Computed values

compound; symmetry; theory; remark; result
LiPd2Au9; P-3m1; r2SCAN; -; "unit cell dimension a 5.706 Å; lattice constant c 7.112 Å; ρ_calc 16.50 g/cm^3; mean nearest-neighbour (NN) spacing 2.848 Å"
In5Ga2P3Bi4; R3m; r2SCAN; -; atomic volume 31.1 Å³ per atom
CaMg3P2N6; P1; r2SCAN; -; electron effective mass 0.42 m_e
Mg2CdZn3S6; P3m1; r2SCAN+D4; doubtful: it includes the strain energy of another functional's geometry; formation energy per atom -1.20 eV atom⁻¹